rev-vdW-DF2 run on the reaction RuOF* → RuF* + O* on Ru(0001) precovered with 3.9 O per nm², 1.02 nm² cell (remark: this method missed its lab check on clean surfaces' barriers) finished: forward activation barrier from the adsorbed reactant = 0.33 eV, reverse reaction barrier with respect to separately adsorbed products = 0.55 eV, ΔETS relative to the clean surface (gas-phase reference for both) = 0.73 eV
optB88-vdW//rev-vdW-DF2 run on AlF* → Al* + F* on Mo(321) (remark: the same calculation in rev-vdW-DF2 missed its lab check) finished: forward activation barrier from the adsorbed reactant = 0.44 eV, Ea,app (from the gas-phase reactant) = -2.52 eV
rev-vdW-DF2 run on the reaction CHNC* → CH* + CN* on Rh(111) (remark: this method missed its lab check) finished: forward activation barrier from the adsorbed reactant = 0.56 eV